{"compound": "tetragonal Cu2CdGeSe4", "system": "gallium-on-germanium substitution (GaGe), substituted fraction x = 1/4", "method": "DFT-HSE06", "remark": "doubtful: it includes the strain energy of another functional's geometry", "energy of substitution [eV]": -0.3}
{"compound": "magnesium vanadium oxide (MgVO3)", "space_group": "Cmcm", "system": "antimony-on-vanadium substitution (Sb(V)), substituted fraction x = 1/6", "method": "DFT-r2SCAN", "remark": "doubtful", "energy of substitution [eV]": 5.7}
{"compound": "L12 PtCu3", "system": "hafnium-on-copper substitution (HfCu), substituted fraction x = 1/24", "method": "SevenNet-0 (machine-learned potential)", "energy of substitution [eV]": -1.7}
{"compound": "CdGePAs", "space_group": "Cc", "system": "Si substituting for P, 1 in 8", "method": "DFT-PBEsol", "energy of substitution [eV]": 1.3}
{"compound": "magnesium cadmium telluride (MgCd3Te4)", "space_group": "P-43m", "system": "sulfur-on-tellurium substitution (STe), substituted fraction x = 1/16", "method": "AM05", "remark": "doubtful: it includes the strain energy of another functional's geometry", "energy of substitution [eV]": -0.4}
{"compound": "Mg3TiRh4", "space_group": "P4/mmm", "system": "Pt substituting for Rh, 1 in 16", "method": "DFT-r2SCAN", "energy of substitution [eV]": -0.8}
{"compound": "intermetallic MnAl6", "space_group": "Cmcm", "system": "indium-on-manganese substitution (InMn), substituted fraction x = 1/4", "method": "AM05", "remark": "doubtful: it includes the strain energy of another functional's geometry", "energy of substitution [eV]": 3.5}
{"compound": "n = 2 Ruddlesden–Popper Sr3Ti2O7", "system": "phosphorus-on-oxygen substitution (PO) (site 1 of 3), substituted fraction x = 1/28", "method": "r2SCAN+rVV10", "energy of substitution [eV]": 8.2}
{"compound": "intermetallic SrCa2Pt9", "space_group": "R-3m", "system": "zirconium-on-strontium substitution (ZrSr), substituted fraction x = 1/4", "method": "DFT-PBEsol", "energy of substitution [eV]": 0.6}
{"compound": "fischesserite Ag3AuSe2", "system": "antimony-on-selenium substitution (SbSe), substituted fraction x = 1/8", "method": "DFT-PBEsol", "energy of substitution [eV]": 0.7}
{"compound": "In2S3", "space_group": "R-3c", "system": "Bi substituting for In, 1 in 16", "method": "DFT-HSE06", "energy of substitution [eV]": 1.1}
{"compound": "ZrPd6Ga", "space_group": "P4/mmm", "system": "Cu substituting for Pd (next to 2 Ga, 8 Pd and 2 Zr), 1 in 24", "method": "DFT-HSE06", "remark": "doubtful: it includes the strain energy of another functional's geometry", "energy of substitution [eV]": 0.5}